Calculated properties

| Compound | Symmetry | System | Functional | Remark | Result | experimental value |
|---|---|---|---|---|---|---|
| Ga5N2AsSb2 | No. 160 | - | HSE06 | - | DOS near E_F (about ±0.2 eV) 0.121 states/eV per atom | - |
| hcp Pb | - | initial symmetry C2/m | LDA | without LO-TO splitting | maximum zone-center phonon frequency (no LO-TO splitting) 79 cm^-1 | - |
| La2YLuO6 (lanthanum yttrium lutetium oxide) | No. 187 | - | r2SCAN | - | volume 20 Å³ per atom | - |
| LiO2Cl | No. 15 | - | AFQMC | - | crystal binding energy relative to isolated atoms 2.864 eV/atom | - |
| TaMoAu2 intermetallic | No. 47 | - | PBEsol | - | lowest zone-centre optic mode frequency (negative when imaginary) 79.68 cm^-1 | - |
| ZnRh2In intermetallic | No. 225 | lattice fixed to that of LiRh2In | r2SCAN | - | DOS near E_F (about ±0.2 eV) 0.306 states/eV per atom | - |
| Rb2TlGaSe6 | Cm | on the lattice of K2TlGaSe6 | HSE06 | - | calculated bandgap 0.7 eV | - |
| NiAuIn2 intermetallic | No. 164 | - | PET-OMat-S (machine-learned potential) | - | volume 20 Å³ per atom | - |
| cubic Ca2Sn | Fm-3m | -1% uniaxial strain along [001] | r²SCAN+D3(BJ) | - | calculated lowest direct bandgap 0.952 eV | unstrained Ca2Sn (Pnma): band gap 0.9 eV (298 K) |
| TiSi3C4 | No. 38 | - | r2SCAN | without LO-TO splitting | maximum zone-center phonon frequency (no LO-TO splitting) 828 cm^-1 | - |
| ordered Ge0.25Si0.75 | No. 115 | +0.75% (001) biaxial strain | rSCAN | - | strain-induced change in total energy 1.260 meV atom⁻¹; average in-plane normal stress (+ tensile, − compressive) 1.288 GPa | - |
| RbGaC2O6 | R-3 | - | mBEEF | - | electron effective mass 1.01 mₑ | - |